Computed values

formula & symmetry & system & theory & remark & result \\
\hline
cobalt disilicide & #225 & atomic site-swapping disorder, long-range order 0.74, with 1 for full order and 0 for random, initialized ferromagnetically, frozen ions, averaged over directions, 1/ρ = 1/ρ↑ + 1/ρ↓ & LDA + Kubo-Greenwood on PBEsol geometries & not checked against measurements; spin mixing could raise it; not fully relaxed & ρ$_{0}$ 156 μΩ cm \\
Zn4SeS3 & P-43m & Cl on Se's site, an ordered alloy & HSE06 hybrid DFT & this method missed its lab check & maximum stable charge state, q$_{max}$ 1 e; lowest stable defect charge state 0.00 e \\
clean In$_{0.5}$Ga$_{0.5}$As(110) & - & C atom (in CH3; bonded to 3 H, and to Ga of the surface) of reacted GaMe3 (split into C2H6Ga (on As) and CH3 (on Ga)), surface coverage 0.69 nm⁻² & r2SCAN on r2SCAN+rVV10 geometries & the alloy is an ordered stand-in; other products may be lower & ground-state Bader charge of C -0.44 e; net Bader charge of the core-ionized carbon atom, core-hole charge included -1.22 e; core-hole-induced increase in the adsorbate's Bader electron count (overestimates CT) 0.41 \\
titanium carbide & #225 & vacancy-mediated migration of Be, occupying the Ti lattice site, associated with a missing Ti atom & optB86b-vdW on r2SCAN geometries & not checked against measurements; a lower path may be missing; may be too low, as another hop didn't converge; activation energies built on it missed their lab check & barrier to long-range 3D migration 4.70 eV; E$_{saddle}$,max (solute hops) − E$_{min}$ (solute–vacancy pair) 2.92 eV \\
first transition state in the aqueous cleavage of the Si-N bond of Si(NHSiH3)(NH2)2-NHSiH3 (a cluster model of silicon nitride) by two HF & - & 3 further explicit waters, etchant at 1 mol/L, its parts already together, associative path; at this point: Si-F forms and H transfer & ωB97M-V/SMD//B3LYP-D4 & - & Wiberg bond index (WBI) for the Si-N bond to the departing group 0.82; charge of the central Si in Knizia's intrinsic atomic orbital scheme 1.76 e; q$_{IAO}$(leaving N) -1.18 e; Si-F WBO (bond being formed) 0.09 \\
tantalum disilicide & #180 & Ir in solid solution, Δμ$_{i}$ ≤ 0 and vacancy E$_{f}$ ≥ 0 as the only bounds on the rich limits, no limits from other compounds & r2SCAN meta-GGA & not checked against measurements & equilibrium interstitial diffusion activation energy Q in the Ta-rich limit, measured from its lowest-energy site 4.40 eV; equilibrium interstitial diffusion activation energy Q in the Si-rich limit, measured from its lowest-energy site 4.64 eV \\
cyclo-CH$_{2}$CH$_{2}$CH$_{2}$CH$_{2}$CH$_{2}$CH$_{2}$CHCH adsorbed on Ir(100) & - & - & detailed balance with unit sticking on rev-vdW-DF2 & this method missed its lab check on binding energies & log10 of the desorption rate constant in s⁻¹ at 200 °C -3.3; log10 of the desorption rate constant in s⁻¹ at 300 °C 0.4; log10 of the desorption rate constant in s⁻¹ at 400 °C 3.0 \\
gaseous SiH2(C2H4) & - & name: (ethylene)dihydridosilicon & binary-encounter-Bethe (BEB) theory on G0W0 levels//ωB97X-D3(BJ) & not checked against measurements & electron energy at the peak of the ionisation cross section 65 eV \\
aluminum & #225 & Ar at an interstitial site (Ar$_\text{i}$), Ar kicks one Al atom off its site and occupies it, Ar pressure of 1 bar, assuming no compound formation & RPBE on rescaled r2SCAN geometries & not checked against measurements; the small cell strains the interstitial, raising its energy & common logarithm of the equilibrium Ar-to-host atom ratio in solid solution at 100 °C -108.7; common logarithm of the equilibrium Ar-to-host atom ratio in solid solution at 400 °C -62.7; common logarithm of the equilibrium Ar-to-host atom ratio in solid solution at 800 °C -41.3 \\
adsorbed Si$_{2}$H$_{6}$ on Mo(110) (cyclopentadienyl precoverage 2.3 nm⁻²) & - & supercell area of 1.75 nm² & optB88-vdW//rev-vdW-DF2 & the same calculation in rev-vdW-DF2 missed its lab check on clean surfaces; an adsorbed state may be short-lived; it may split as it lands & adsorption energy E$_{ads}$ (negative = bound) -0.51 eV \\
In-Ga-Zn oxide (amorphous, 1:3:6 metal atomic ratio) & - & O atom (bonded to 2 Ga and 1 Zn; 1.77 Å from the defect) at interstitial H (charge +1; as a hydroxyl; nearest metals Zn at 2.3 Å, Zn at 2.4 Å, Zn at 2.5 Å, Ga at 2.8 Å and Zn at 2.8 Å) & LAK on r2SCAN geometries & such values missed their lab check; a learned potential made the glass & ¹⁷O quadrupole coupling constant (C_Q) -2.95 MHz \\
interstitial O near the a-ZrO$_{2}$/a-Al$_{2}$O$_{3}$ interface & - & 2.6 Å from interface 2 in a-Al$_{2}$O$_{3}$, coordinated by 2 Al and 1 O in the +2 charge state and by 3 Al in the -2 charge state & r2SCAN meta-GGA & one site in one model; a metastable level in HSE06; the defect moves or rebonds away from this site; not converged with the cell's size; its depth differs with its charge; the same calculation in HSE06 missed its lab check & (-1/-2) charge transition level above the a-ZrO$_{2}$ VBM 1.10 eV \\
HfN & Fm-3m & F on N's site at the coherent twin boundary through the cations on (111) & PBEsol on r2SCAN geometries & not checked against measurements; the reference site may not be converged & E$_{seg}$ at the site nearest the fault plane, negative for binding -0.047 eV; E$_{seg}$ at the near-fault site favoured by r2SCAN but not by this method, negative for binding 0.003 eV \\
wurtzite zinc oxide & #186 & defect pair of Li incorporated on the Zn sublattice and Li incorporated on the Zn sublattice (LiZn–LiZn), charge -1, spin 1/2, about C1 symmetry, nucleus: Zn with 4 O at 1.94 to 1.99 Å, 1.99 Å from the atom with the most spin & PBEsol on HSE06 geometries & - & quadrupole coupling constant of ⁶⁷Zn 3.43 MHz; ∫(ρ↑ − ρ↓) dV over the atom's Voronoi cell 0.019 electrons \\
amorphous Si$_{44}$O$_{66}$ (SiOₓ, x = 1.5) & - & reaction Si-O + HCl → Si-Cl + H-O of one molecule with one Si-O bond, arithmetic mean across 2 typical bonds & r2SCAN+rVV10 & this method missed its lab check on reaction energies; the glass is a bond-switching model; at some sites the attacked bond doesn't fully break & reaction energy ΔE referenced to the isolated molecule and the bare glass, negative if favorable 0.97 eV \\
GeSe in non-crystalline form & - & reaction Ge-Se + HF → Ge-F + H-Se of one molecule with one Ge-Se bond, for a single 2.37 Å bond selected for its low transition-state energy, attacked Ge coordinated by 2 Se and 2 Ge, leaving Se by 2 Ge, Ge–Se–Ge angle 113° & rev-vdW-DF2 on r2SCAN+rVV10 geometries & the same calculation in r2SCAN+rVV10 missed its lab check on reaction energies; a learned potential made the glass; the attacked bond doesn't fully break & reaction energy ΔE referenced to the isolated molecule and the bare glass, negative if favorable 0.08 eV \\